Computed values

gas-phase formation of Sn(CH3)2Cl2 and Al(CH3)2Cl from Sn(CH3)Cl3 and Al(CH3)3 via ligand exchange by ωB97X-D3(BJ) -> Sn-C bond length in the first product (bond formed by the reaction) 2.11 Å, Mayer bond order of the first product's new tin–carbon bond 1.07, Hirshfeld atomic charge of tin in product 1 0.55 e, r(Al–Cl) for the bond formed in the second product 2.11 Å, Mayer bond order (MBO) of the newly formed Al–Cl bond in the second product 1.14, partial atomic charge of aluminum in the second product (Hirshfeld method) 0.58 e
Sn(C2H5)2(CH3)2 + Zn(C2H5)2 → Sn(C2H5)3(CH3) + Zn(C2H5)(CH3) ligand-exchange transition state in the gas phase, along the singlet reaction coordinate by ωB97X-D3(BJ) -> bond-breaking Sn···C distance 2.56 Å, Mayer bond order for the Sn-C bond being cleaved 0.39, bond-breaking Zn···C distance 2.09 Å, Mayer bond order for the Zn-C bond being cleaved 0.64, incipient Sn–C bond distance 2.65 Å, MBO(Sn···C) for the bond being formed 0.33